DFT results

Compound	Case	Theory	Remark	Isotropic ¹⁷O hyperfine coupling [MHz]	Principal ¹⁷O hyperfine value (smallest in size) [MHz]	Principal ¹⁷O hyperfine value (middle in size) [MHz]	Principal ¹⁷O hyperfine value (largest in size) [MHz]
amorphous InGaZnO4 (cooled at 270 K/ps)	O atom (neighbours Ga at 1.82 Å (which has 4 O), In at 2.11 Å (5 O), In at 2.12 Å (4 O); 2.46 Å from the defect) at an O vacancy with one H 3.0 Å away (charge 0; as H on metal; the missing O was bonded to 1 In, 1 Ga and 1 Zn; the metals nearest to the vacant site are Zn at 1.7 Å, In at 2.1 Å, Ga at 2.5 Å, Zn at 3.2 Å and Zn at 3.5 Å)	HSE06 on r2SCAN geometries	not checked against measurements; a learned potential made the glass; this form is never the stable one in HSE06	-40.9	-30.2	-30.4	-62.1
amorphous In-Ga-O with In:Ga = 1:2	O atom (neighbours Ga at 2.01 Å (which has 5 O), Ga at 2.07 Å (4 O), Ga at 2.11 Å (3 O), In at 2.17 Å (6 O); 2.64 Å from the defect) at an O vacancy holding one H (charge 0; as H on metal; the missing O was bonded to 3 Ga; nearest metals Ga at 1.6 Å, Ga at 1.9 Å, Ga at 2.3 Å, In at 3.3 Å and In at 3.7 Å)	LAK on r2SCAN geometries	not checked against measurements; a learned potential made the glass; it may ionize in a larger cell; this form is never the stable one in HSE06	-141	-123	-124	-176